Calculated properties

At the rev-vdW-DF2 level, adsorbed SiCl on Si-terminated tetragonal MoSi₂(112) (remark: the surface itself rearranges) shows a shortest bond from adsorbate Si to surface Si of 2.38 angstrom, a d_min(Si–Mo), adsorbate Si to surface Mo of 2.64 angstrom and a Si–Cl bond distance in the adsorbate of 2.09 angstrom.
At the rev-vdW-DF2 level, SiCH₃ adsorbed on the Si-terminated Mo₃Si(110) surface shows a shortest bond from adsorbate Si to surface Si of 2.47 angstrom, a d_min(Si–Mo), adsorbate Si to surface Mo of 2.52 angstrom, a C–H bond distance in the adsorbate of 1.10 angstrom and a C–Si bond distance in the adsorbate of 1.88 angstrom.